Computed values

LAK on r2SCAN geometries run on InGaZnO4 (amorphous), In atom (bonded to 5 O; 3.42 Å from the defect) at an O vacancy (charge +2; the missing O was bonded to 1 In, 1 Ga and 1 Zn; nearest metals Zn at 2.3 Å, In at 2.6 Å, Ga at 2.7 Å, Zn at 3.2 Å and In at 3.4 Å) (remark: such values missed their lab check, which had only other elements; a learned potential made the glass) finished: ¹¹⁵In C_Q = 237 MHz